- ZrHf<sub>4</sub>S<sub>5</sub>Se<sub>5</sub> in Cm, No. 8, arsenic substitutional on selenium (As<sub>Se</sub>) (site 5 of 5), 1/10 substitution: HSE06+D3(BJ) ΔE<sub>sub</sub> 2.62 eV
- CuIr<sub>4</sub>La<sub>2</sub>P<sub>3</sub> in P-4m2, No. 115, calcium substitutional on lanthanum (Ca<sub>La</sub>), 1/6 substitution: rev-vdW-DF2 (remark: doubtful: it includes the strain energy of another functional's geometry) ΔE<sub>sub</sub> 0.80 eV